HfSnPt2S8 in C2/m, #12 by rev-vdW-DF2 => hole mass (harmonic mean over directions) 0.612 m_e
MgZn3CdO5 in Cm by PBEsol => hole mass (harmonic mean over directions) 0.453 m_e, energy of mixing from MgZn4O5 and MgCd4O5 in the Cm structure 7.637 meV/atom
In2Ga4ScAlO12 in P1 by PBEsol (remark: doubtful) => hole mass (harmonic mean over directions) 3.687 m_e
GeAsSe in Pnna, #52 by PBE+D3(BJ) (remark: doubtful) => hole mass (harmonic mean over directions) 0.670 m_e